α-quartz silicon(IV) oxide (P3_221), C(O) center, charge -1, spin 1/2, about C1 symmetry, nucleus: O with 2 Si at 1.59 to 1.65 Å, 2.82 Å from the atom with the most spin
functional: r²SCAN on HSE06 geometries
remark: in a test radical the isotropic part was over 25% off the all-electron value
¹⁷O Fermi contact term: -17.3 MHz
¹⁷O axial hyperfine parameter b with A∥ = a + 2b: -3.96 MHz

monoclinic HfO2 (P21/c), Ru on Hf's site, charge 0, spin 1, about C1 symmetry, nucleus: O with 1 Ru at 2.11 Å and 3 Hf at 2.15 to 2.27 Å, 2.11 Å from the atom with the most spin
functional: PBEsol on HSE06 geometries
¹⁷O Fermi contact term: -5.62 MHz
¹⁷O axial hyperfine parameter b with A∥ = a + 2b: 2.45 MHz
oxygen-17 quadrupole coupling constant (QCC): -2.69 MHz
spin density integrated over the atom's Voronoi cell: 0.057 electrons